crystal	system	functional	remark	log10 of the reaction probability per collision (100 °C, high-pressure limit)	log10 of the reaction probability per collision (200 °C, high-pressure limit)	log10 of the reaction probability per collision (300 °C, high-pressure limit)	log10 of the reaction probability per collision (400 °C, high-pressure limit)
the gas-phase reaction Al(CH3CH(CH3)O)(CH3)2 + cyclo[NHSiH2NHSiH2] → Al(cyclo[NSiH2NHSiH2])(CH3)2 + CH3CH(CH3)OH	second reactant: a molecular model of a silazane ring of two Si; surface modeled: silicon nitride	transition-state theory with Eckart tunneling on ωB97M-V//ωB97X-D3(BJ)	not checked against measurements; a structure keeps a stray imaginary mode; overstated, as the saddle lies below the reactants	-3.6	-3.4	-3.8	-4.2